DFT results

Formula  Symmetry  System  Theory  Remark  Result
parallel bilayer of SnSe2 on HfSe2 midway between AbC AbC and AbC BcA stacking  -  site order bottom to top, uppercase = anion, coherently strained layers  HSE06-D3(BJ) on r2SCAN+rVV10 geometries  not checked against measurements  electrostatic potential of the top vacuum region relative to the bottom one -24.7 mV
cubic SrTiO3  Pm-3m  interstitial Cu  r2SCAN with HSE06 band edges  a lower state may be missing  ZPL of the conduction-band-to-defect transition (initial charge state +3) 2.09 eV; reorganisation energy λ for electron capture by a centre of charge +3 0.97 eV; mean energy of the phonons coupled to electron capture by a center of charge +3 78 meV; lower bound on the electron–phonon coupling strength (Huang–Rhys S) for electron capture at defect charge +3 12.5; classical barrier for nonradiative electron capture in the +3 charge state 0.32 eV; FWHM at room temperature of the luminescence from electron capture by a centre of charge +3 0.68 eV
layered hexagonal (held flat) ZnO with Be on 4.17% of the cation sites  -  stress-free, one quasi-random Zn46Be2O48 cell  r2SCAN+rVV10  not checked against measurements  relative energy with respect to the wurtzite phase 128.1 meV per formula unit
zircon-type hafnium silicate  -  point defect Ru_i  DD-RSH-CAM  a lower state may be missing; less sure for a partly filled d or f shell; this method missed its lab check  charge-state transition level (+1/0) referenced to the VBM 5.66 eV; charge-state transition level (+1/0) under the CBM 3.21 eV; charge-state transition level (0/−2) referenced to the VBM 6.52 eV; charge-state transition level (0/−2) under the CBM 2.34 eV
the gas-phase reaction Rh(EtCp)(CO)2 → Rh(CO)2 + EtCp  -  -  optB88-vdW//PBE0-D3(BJ)  not checked against measurements  ΔH_298K of reaction 348.1 kJ/mol
In-Ga-Zn oxide (amorphous, 1:3:2 metal atomic ratio)  -  O atom (bonded to 1 In, 1 Ga and 1 Zn at 1.82 to 2.17 Å), no defects, quench #1  LAK on r2SCAN geometries  such values missed their lab check; a learned potential made the glass  ¹⁷O quadrupolar coupling constant C_Q 4.99 MHz
hydrogenated amorphous silicon carbonitride (SiCN:H) with 39% H (modelled as Si36N22C28H54)  -  reaction Si-C + H2 → Si-H + H-C of one molecule with one Si-C bond, at one 1.95 Å bond picked for a low transition state, with the attacked Si bonded to 2 N and 2 C, and the leaving C to 1 H and 3 Si at angles of 85°, 108° and 122° to the bond  r2SCAN on r2SCAN+rVV10 geometries  the same calculation in r2SCAN+rVV10 missed its lab check on reaction energies; the glass is a bond-switching model  energy change on reaction, starting from the free gas and the gas-free glass (negative when favoured) -0.42 eV
the gas-phase dissociative ionization e⁻ + ZnEt(SiMe3) → ZnEt⁺ + SiMe3 + 2 e⁻  -  -  B2GP-PLYP-D3(BJ)//ωB97X-D3(BJ)  not checked against measurements  thermochemical threshold at 0 K 9.72 eV